PET-MAD-S 1.6 (machine-learned potential) predicts that CoNi3Si8 (space group Pmmm, No. 47) (remark: without LO-TO splitting) has a top zone-centre optical mode of 426 cm^-1.
Stillinger-Weber (force field) gives Zn2Hg6SeSTe6 (space group R3m) a stiffness matrix element C44 of 15.24 GPa, a VRH Poisson's ratio of 0.347, a polycrystalline longitudinal sound velocity of 3.052 km/s, a transverse acoustic velocity vT in polycrystalline form of 1.479 km/s and an elastic-constant Debye temperature TD of 158.6 K.
SCAN predicts that HfWO5 (space group C2, No. 5) has a conduction-band effective mass of 2.25 m_e.
r²SCAN predicts that a sheet of Bi2S3 (-1% biaxial strain in its plane) has an energy difference ΔE with respect to the unstrained lattice of 1.019 meV/atom and an average in-plane stress σ2D (+ tensile, − compressive) of -0.459 N/m.
r²SCAN gives VWN (space group P4/nmm, No. 129) a volume per atom of 11.1 Å3/atom.
PBE predicts that Ba3HfZr2O9 (space group Cmmm, No. 65) has a conduction-band effective mass of 0.48 m_e.
PBEsol gives Co3Ni4Ge4 (space group P3m1, No. 156) a lattice parameter along the a axis of 3.920 Å, a lattice parameter c of 9.815 Å, a D_calc of 8.926 g/cc, an average nearest-neighbor distance of 2.337 Å, a shortest bond length from Co to its first coordination sphere of 2.263 Å and a longest Co–X distance (X = first-shell neighbor) of 2.602 Å.
PBEsol gives Li2ZnSnS4 (space group I-4, No. 82) a conduction-band effective mass of 0.35 m_e.
PBEsol gives Tl3AsS3 (space group R3m, No. 160) ((11-20) biaxial strain, ε = -1%) a reciprocal of the direction-averaged inverse hole effective mass of 0.360 m_e, an energy difference ΔE with respect to the unstrained lattice of 0.681 meV/atom and an avg. in-plane stress (+ = tension) of -0.414 GPa.
revPBE gives ScCu2InO4 (space group P2/m, No. 10) a heat of formation of -1.64 eV per atom.
HSE06 gives MgZn4S3Se2 (space group R3m, No. 160) a calculated smallest direct gap of 2.888 eV.
PBE gives MgSnN2 (space group I-42d) (remark: doubtful) a static dielectric constant ε0 of 10.8.
rev-vdW-DF2 gives WMoSeTe3 (space group P3m1) (-2.25% biaxial strain in the (0001) plane) a perpendicular strain ε⊥ along the (0001) normal of 1.122 %.
rev-vdW-DF2 predicts that TiNbSiGe (space group Pmmm, No. 47) has an electronic DOS in a window of about ±0.2 eV centered on the Fermi energy of 0.553 states/eV per atom.
PBEsol gives tin carbide (SnC) (space group P6_3mc, No. 186) ((0001) biaxial strain, ε = +2%) a conduction-band effective mass of 0.07 m_e.
PBEsol gives TiTaSiGe (space group Pmm2, No. 25) ((010) biaxial strain, ε = +1.6%) a lattice parameter along the a axis of 3.571 Å, a b-axis lattice constant of 7.497 Å, a lattice parameter c of 4.708 Å, a D_calc of 8.685 g/cc, an average nearest-neighbor distance of 2.579 Å and a shortest bond length from Ta to its first coordination sphere of 2.564 Å.